Calculated properties

Crystal & Case & Method & Remark & Result \\
\hline
α-cristobalite SiO2(101) with 4.9 single silanols per nm², then modified (added HCl: 0.6 per nm²) & recoil ejection of H2O from the surface, kick along the outward normal to the group H2O as a whole, which has no covalent bonds to the surface and whose O lies 0.34 Å below the highest atom, 1.63 nm² cell at 0 K, one trajectory after a recoil of 0.7042 eV & r²SCAN molecular dynamics & may be off, as the trajectory didn't conserve energy well & m(H2O) within the atomic spheres at t = 19.3 fs 0.00 μ_B; m(H2O) within the atomic spheres at t = 40.3 fs 0.00 μ_B; m(H2O) within the atomic spheres at t = 65.8 fs 0.00 μ_B; m(H2O) within the atomic spheres at t = 95.8 fs 0.00 μ_B \\
gaseous Ga(NHMe) & name: (methylamido)gallium & G0W0@ωB97X-D3(BJ)//ωB97X-D3(BJ) & not checked against measurements & binding energy of occupied level 8, counted from the highest, with levels of like energy grouped 25.6 eV; binding energy of occupied level 9, counted from the highest, with levels of like energy grouped 26.7 eV \\